Simulation summary

When the Sb_Mo defect in hexagonal Mo2CrN3 (P-6m2) (25% Sb) is calculated with PBEsol, the lattice constant a is 2.838 Å, the lattice constant c is 8.790 Å, the mean distance from the doped site to its 6 nearest neighbours is 2.637 Å and the change in volume per atom is 10.23 %.
We ran PBEsol on famatinite-type Cu3AsSe4 and found that its lattice constant a is 5.536 Å and its lattice constant c is 10.99 Å. As measured, Cu3AsSe4 (I-42m) has a = 5.57, c = 10.957 Å (298 K).
When 1T-TaS2 is calculated with PBE+D3(BJ), the lattice constant a is 3.327 Å, the lattice constant c is 5.786 Å, the density is 7.335 g/cm³, the mean distance to the nearest neighbour is 2.466 Å and the mean spacing of the layers is 5.786 Å. Measurements on TaS2 (P-3m1) find a = 3.369, c = 5.894 Å (1T, X-ray powder diffraction) and a density of 7.1 g/cm³ (1s, pycnometry).
We ran LDA on the Ge_Si defect in tetragonal Ta2Si (I4/mcm) (1 in 8) and found that its lattice constant a is 6.108 Å, its lattice constant c is 5.042 Å, its mean distance from the doped site to its 10 nearest neighbours is 2.617 Å and its change in volume per atom is 0.493 %.
We ran r2SCAN on the P_N defect in tetragonal CaN2 (I4/mmm) (1 in 16) and found that its lattice constant a is 3.625 Å, its lattice constant c is 6.087 Å, its mean distance from the doped site to its nearest neighbour is 1.594 Å and its change in volume per atom is 4.741 %.
We ran rev-vdW-DF2 on the Sb_Te defect (next to 3 W) in hexagonal WMoTe4 (P-6m2) (1 in 16) and found that its lattice constant a is 3.530 Å, its lattice constant c is 13.99 Å, its mean distance from the doped site to its 3 nearest neighbours is 2.778 Å and its change in volume per atom is -0.905 %.
We ran PBEsol on CdZn4SSe4 (Imm2) and found that its lattice constant a is 4.009 Å, its lattice constant b is 20.00 Å, its lattice constant c is 5.689 Å, its density is 5.255 g/cm³, its mean distance to the nearest neighbour is 2.413 Å and its shortest distance between two atoms is 2.320 Å.
We ran PBE on ZnSnBi2 (R3m) and found that its lattice constant a is 4.684 Å, its lattice constant c is 22.63 Å, its density is 6.974 g/cm³, its mean distance to the nearest neighbour is 2.830 Å and its shortest distance between two atoms is 2.729 Å.
We ran PBEsol on the Zr_Hf defect in tetragonal HfTiN2 (P4/mmm) (25% Zr) and found that its lattice constant a is 3.101 Å, its lattice constant c is 4.374 Å, its mean distance from the doped site to its 6 nearest neighbours is 2.211 Å and its change in volume per atom is 0.649 %.
We ran PBEsol on ZrMoIr2Si2 (Pmc21) and found that its lattice constant a is 3.849 Å, its lattice constant b is 7.247 Å, its lattice constant c is 6.387 Å, its density is 11.70 g/cm³, its mean distance to the nearest neighbour is 2.473 Å and its shortest distance between two atoms is 2.348 Å.
When the Al_In defect in trigonal Sc2InN3 (P-3m1) (1 in 6) is calculated with PBE, the lattice constant a is 3.221 Å, the lattice constant c is 15.67 Å, the mean distance from the doped site to its 6 nearest neighbours is 2.160 Å and the change in volume per atom is -1.945 %.
We ran PBEsol on orthorhombic SnSi2CGe2 (Imm2) and found that its lattice constant a is 3.621 Å, its lattice constant b is 3.845 Å, its lattice constant c is 16.48 Å, its density is 4.808 g/cm³, its mean distance to the nearest neighbour is 2.231 Å and its shortest distance between two atoms is 2.033 Å.
When the C_N defect in hexagonal TiMoN2 (P-6m2) (1 in 18) is calculated with LDA, the lattice constant a is 2.829 Å, the lattice constant c is 5.498 Å, the mean distance from the doped site to its 6 nearest neighbours is 2.139 Å and the change in volume per atom is 0.348 %.
We ran PBE on the P_Ge defect in hexagonal SnGe (P63mc) (1 in 24) and found that its lattice constant a is 4.393 Å, its lattice constant c is 7.175 Å, its mean distance from the doped site to its 4 nearest neighbours is 2.666 Å and its change in volume per atom is -0.019 %.
When a substitutional potassium impurity at the rubidium site in NiZnRb2Cl6 (P-3) (1 of 6 replaced) is calculated with r2SCAN, the lattice constant a is 6.989 Å, the lattice constant c is 5.944 Å, the mean distance from the doped site to its 12 nearest neighbours is 3.558 Å and the change in volume per atom is -0.707 %.
When InGa2P3 (I-4m2) is calculated with r2SCAN, the lattice constant a is 3.952 Å and the lattice constant c is 16.89 Å.
When the Fe_Ga defect (site 1 of 3) in rhombohedral Ga5AlN6 (R3) (20% Fe) is calculated with r2SCAN, the lattice constant a is 5.513 Å, the lattice constant c is 15.48 Å, the mean distance from the doped site to its 4 nearest neighbours is 1.973 Å and the change in volume per atom is 0.559 %.
When monoclinic HfZrO4 (Pc) is calculated with PBE, the lattice constant a is 5.175 Å, the lattice constant b is 5.227 Å, the lattice constant c is 5.365 Å, the density is 7.747 g/cm³, the mean distance to the nearest neighbour is 2.090 Å and the β of the conventional cell is 99.66 °.
We ran PBEsol on Ru substituting for Mn in MnAl6 (Cmcm) (1 in 4) and found that its lattice constant a is 7.488 Å, its lattice constant b is 6.447 Å, its lattice constant c is 8.790 Å, its mean distance from the doped site to its 10 nearest neighbours is 2.583 Å and its change in volume per atom is 0.885 %.
We ran PBE on hexagonal Ba3SSe2 (P-6m2) and found that its lattice constant a is 4.584 Å and its lattice constant c is 23.64 Å.
When the Cu_Zn defect in cubic Li2ZnGe (F-43m) (1 in 8) is calculated with PBEsol, the lattice constant a is 6.069 Å, the mean distance from the doped site to its 8 nearest neighbours is 2.570 Å and the change in volume per atom is -1.328 %.
When orthorhombic HfZrN (Cmmm) is calculated with r2SCAN, the lattice constant a is 7.527 Å, the lattice constant b is 7.666 Å, the lattice constant c is 3.276 Å, the density is 9.970 g/cm³, the mean distance to the nearest neighbour is 2.243 Å and the shortest distance between two atoms is 2.228 Å.
When tetragonal RuPt (P4/mmm) (under -1.6% of biaxial strain in the (001) plane) is calculated with PBEsol, the lattice constant a is 2.656 Å.
When WMoS3Se (P3m1) is calculated with PBE+D3(BJ), the lattice constant a is 3.179 Å and the lattice constant c is 24.53 Å.
We ran r2SCAN on rhombohedral C (R-3) and found that its lattice constant a is 6.353 Å, its lattice constant c is 3.871 Å, its density is 3.538 g/cm³, its mean distance to the nearest neighbour is 1.490 Å and its shortest distance between two atoms other than H is 1.475 Å. Experiment gives C (hexagonal (graphite), P63/mmc) a density of 2.25 g/cm³.
When the P_O defect in tetragonal Cu2O (P42/nnm) (under +0.8% of biaxial strain in the (001) plane, 1 in 8) is calculated with PBEsol, the lattice constant a is 4.283 Å, the lattice constant c is 4.372 Å, the mean distance from the doped site to its 4 nearest neighbours is 2.127 Å and the change in volume per atom is 5.554 %.
When Zn substituting for In (next to 1 As and 3 P) in In2PAs (R3m) (1 in 14) is calculated with PBE, the lattice constant a is 4.257 Å, the lattice constant c is 20.98 Å, the mean distance from the doped site to its 4 nearest neighbours is 2.459 Å and the change in volume per atom is -2.388 %.
We ran r2SCAN on the Zr_Hf defect in hexagonal Hf2Ti2AlN3 (P63/mmc) (25% Zr) and found that its lattice constant a is 3.106 Å and its change in volume per atom is 0.620 %.
When Fe2Ni3 (C2/m) is calculated with LDA, the lattice constant a is 8.107 Å, the lattice constant b is 2.432 Å, the lattice constant c is 5.991 Å, the density is 9.271 g/cm³, the mean distance to the nearest neighbour is 2.422 Å and the β of the conventional cell is 119.2 °.
When Pb substituting for Al in AlN (R3m) (under +2.25% of biaxial strain in the (111) plane, 1 in 16) is calculated with PBEsol, the lattice constant a is 3.165 Å, the lattice constant c is 7.654 Å, the mean distance from the doped site to its 4 nearest neighbours is 2.252 Å and the change in volume per atom is 1.768 %.
When Ag9InGaBi (P3) is calculated with PBE, the lattice constant a is 6.025 Å and the lattice constant c is 7.371 Å.
We ran PBE on trigonal Zr2NbN3 (P-3m1) and found that its lattice constant a is 3.207 Å and its lattice constant c is 7.851 Å.